Computed values

monoclinic SrCaMg4Bi4 [P2/m]; SevenNet-l3i5 (machine-learned potential); compression modulus: 34 GPa
cubic Ba2PSbS6 [Fm-3m]; PET-OMAD-S (machine-learned potential); compression modulus: 67 GPa
cubic HfAu [Pm-3m]; AM05; compression modulus: 166 GPa
rhombohedral SnTe [R-3m], in the unit cell of GeTe; DFT-PBEsol; compression modulus: 93 GPa; vs expt.: unstrained SnTe (cubic, Fm-3m): bulk modulus 43.5 GPa (300 K)
Re3Fe3Pt2 [Amm2]; PET-OMat-S (machine-learned potential); compression modulus: 167 GPa
W [Im-3m]; AM05; compression modulus: 337 GPa; vs expt.: bulk modulus 323.2 GPa (bcc)
rhombohedral Ga2Al2N3As [R3m]; DFT-PBE; compression modulus: 125 GPa
cubic Mg3AsH3 [Pm-3m]; PET-OMat-S (machine-learned potential); compression modulus: 49 GPa